Simulation summary

RPBE ΔSCF on r2SCAN+rVV10 geometries run on bare Rh(111), surface Rh atom (bonded to 9 Rh, and to C of the adsorbate; 0.1 Å above the adsorbate-free surface's top heavy atom; one of 3 alike) beside intact adsorbed CF, coverage 1.01 per nm² (remark: its lab check passed, but had no case like this) finished: core-level Rh 3d5/2 binding energy (from the Fermi level, calibrated to one measured line) = 307.06 eV, core-level Rh 3d5/2 binding-energy shift (relative to the substrate's own line) = -0.16 eV